Calculated properties

Compound; Case; Method; Remark; Result
monoclinic (P21/c) Hf0.5Zr0.5O2 with Al on 12.5% of the cation sites and compensating vacancies on 3.12% of the O sites; stress-free, one quasi-random Hf14Zr14Al4O62 cell; PBEsol; -; "mean static dielectric constant at fixed strain 19.0; minimum principal value of the static relative permittivity tensor at fixed strain 16.3; intermediate principal static dielectric constant at constant strain 20.0; highest principal static relative permittivity at constant strain 20.7"
P42/nmc tetragonal Hf0.5Zr0.5O2, Zn on 6.25% of cation sites, compensating O vacancies on 3.12% of O sites; 0 GPa, Hf15Zr15Zn2O62 quasirandom supercell, single configuration; LDA; the same calculation in r2SCAN+rVV10 missed its lab check; "mean static dielectric constant at fixed strain 36.6; minimum principal value of the static relative permittivity tensor at fixed strain 21.5; intermediate principal static dielectric constant at constant strain 39.9; highest principal static relative permittivity at constant strain 48.4"
P42/nmc tetragonal ZrO2, Gd on 6.25% of cation sites, compensating O vacancies on 1.56% of O sites; coherent with the (111) plane of the polar phase at +1% biaxial strain, in its own most stable orientation, one SQS supercell (Zr30Gd2O63); PBEsol; the same calculation in r2SCAN+rVV10 missed its lab check; "mean static dielectric constant at fixed strain 52.2; clamped static out-of-plane κ for a fourfold axis about 55° to the film normal 33.6; minimum principal value of the static relative permittivity tensor at fixed strain 21.8; intermediate principal static dielectric constant at constant strain 42.6; highest principal static relative permittivity at constant strain 92.1"
perovskite SrTiO3/SrHfO3 (111) superlattice; 3/1 cation-plane sequence, zero-stress P-1 monodomain, pseudocubic convention a ≤ b ≤ c, fixed-strain response at 0 K; LDA; "the same calculation in r2SCAN+rVV10 missed its lab check; omits the quantum motion that keeps real SrTiO3 non-polar"; "average static permittivity ⟨ε_s⟩ 135; out-of-plane static relative permittivity 98.8; ε_s along a 134; static dielectric constant along b 155; ε_c(0) 116"
polar orthorhombic Hf0.5Zr0.5O2 (space group 29) with cation-site Er at 6.25% and compensating O vacancies on 1.56% of the O sublattice; (001) growth plane, -2% biaxial strain, disorder represented by a single quasi-random Hf15Zr15Er2O63 supercell; PBEsol; not checked against measurements; "mean static dielectric constant at fixed strain 22.7; ε_⊥ (static, normal to the film plane, fixed strain) 24.9; mean electronic dielectric constant 5.26; ε_a at fixed strain (static, long axis) 19.6; ε_22(0), electronic plus ionic, at fixed strain 23.6; ε_33^S (static, polar axis c) 24.9"
ZrO2 with the monoclinic P21/c structure and dual cation substitution by Sr (6.25%) and Mo (6.25%); 0 GPa, Zr28Sr2Mo2O64 quasirandom supercell, single configuration; PBEsol; -; "mean static dielectric constant at fixed strain 23.5; minimum principal value of the static relative permittivity tensor at fixed strain 18.9; intermediate principal static dielectric constant at constant strain 25.0; highest principal static relative permittivity at constant strain 26.7"
Sn-doped t-ZrO2 (P42/nmc, 6.25% Sn on cation sites); 0 GPa, Zr30Sn2O64 quasirandom supercell, single configuration; r²SCAN; the same calculation in r2SCAN+rVV10 missed its lab check; "mean static dielectric constant at fixed strain 61.2; minimum principal value of the static relative permittivity tensor at fixed strain 18.1; intermediate principal static dielectric constant at constant strain 81.3; highest principal static relative permittivity at constant strain 84.0"
monoclinic (P21/c) Hf0.5Zr0.5O2 with Ga on 6.25% of the cation sites and compensating vacancies on 1.56% of the O sites; clamped to the polar phase's (111) plane at -2% biaxial strain, in its own lowest orientation, one quasi-random Hf15Zr15Ga2O63 cell; r2SCAN+rVV10; "not checked against measurements; the monoclinic phase is strongly distorted"; "mean static dielectric constant at fixed strain 22.5; clamped static ε_⊥, with the long axis at approx. 55° and the twofold axis at approx. 55° to the film normal and the normal within its acute angle 20.0; mean electronic dielectric constant 4.67; minimum principal value of the static relative permittivity tensor at fixed strain 16.2; intermediate principal static dielectric constant at constant strain 22.0; highest principal static relative permittivity at constant strain 29.3"
polar orthorhombic ZrO2 (space group 29) with cation-site Ba at 6.25% and compensating O vacancies on 3.12% of the O sublattice; (111) growth plane, 0% biaxial strain, disorder represented by a single quasi-random Zr30Ba2O62 supercell; LDA; not checked against measurements; "mean static dielectric constant at fixed strain 25.3; ε_⊥ (static, normal to the film plane, fixed strain) 26.3; mean electronic dielectric constant 5.43; ε_a at fixed strain (static, long axis) 22.2; ε_22(0), electronic plus ionic, at fixed strain 25.5; ε_33^S (static, polar axis c) 28.1"
TiO2 (anatase, 8 f.u.) with Y on 1 of the Ti sites and Cl on 1 of the O sites; most stable configuration found, cell and ions fully relaxed, P1 symmetry, ideal anatase axes (a ≤ b), single-domain response at fixed strain, T = 0 K; LDA; "the same calculation in r2SCAN+rVV10 missed its lab check; functionals disagree over twofold along one direction; functionals give different space groups; the cell is polar, so this may be a frozen ferroelectric's response"; "average static permittivity ⟨ε_s⟩ 55.8; ε_s along a 80.6; static dielectric constant along b 61.6; ε_c(0) 25.2"
rutile TiO2; (110) film at +3% biaxial strain, space group Ima2, the ideal rutile cell's axes a ≤ b, single domain at 0 K and fixed strain; PBEsol; "the same calculation in r2SCAN+rVV10 missed its lab check; the cell is polar, so this may be a frozen ferroelectric's response; undoped rutile TiO2 comes out much too soft"; "average static permittivity ⟨ε_s⟩ 208; static ε_r perpendicular to the film surface 109; ε_s along a 125; static dielectric constant along b 125; ε_c(0) 372"
monoclinic (P21/c) HfO2 with Mg on 3.12% of the cation sites and compensating vacancies on 1.56% of the O sites; clamped to the polar phase's (111) plane at +2% biaxial strain, in its own lowest orientation, one quasi-random Hf31MgO63 cell; r2SCAN+rVV10; not checked against measurements; "mean static dielectric constant at fixed strain 18.0; clamped out-of-plane static dielectric constant, long axis tilted ~55° and 2-fold axis ~55° from the film normal, the normal lying within the obtuse angle 19.2; mean electronic dielectric constant 4.64; minimum principal value of the static relative permittivity tensor at fixed strain 15.3; intermediate principal static dielectric constant at constant strain 19.1; highest principal static relative permittivity at constant strain 19.7"